First-principles data

Q: What does HSE06 with spin-orbit coupling give for rhombohedral Ag$_3$AuO$_2$ (space group R$\bar{3}$m, rhombohedral)?
A: The E$_{inv}$ (HSE06, negative for inverted bands) is 1.66 eV, the E$_g$ (HSE06+SOC) is 1.61 eV and the topologically nontrivial band gap calculated with HSE06 is 0.00 eV.

Task: estimate the HSE06 with spin-orbit coupling result for monoclinic PtIr$_2$(NH$_3$)$_{10}$Cl$_{10}$ (space group C2/m, monoclinic).
Answer: E$_{inv}$ (HSE06, negative for inverted bands) 1.73 eV, E$_g$ (HSE06+SOC) 1.73 eV and topologically nontrivial band gap calculated with HSE06 0.00 eV